DFT (PBEsol) gives a 2D form of TaWSe₄ a density of states within about 0.4 eV of the Fermi energy of 0.488 states/eV per atom.

vdW-DF-cx predicts that I substituting for Te (site 2 of 3) in VMoSTe3 [P3m1] (1 in 12) has a density of states within about 0.4 eV of the Fermi energy of 0.364 states/eV per atom, a spin polarization P close to the Fermi level of -28.05 %, a cell spin magnetic moment of 2.9 μ_B and a largest atomic spin magnetic moment of 0.769 μ_B.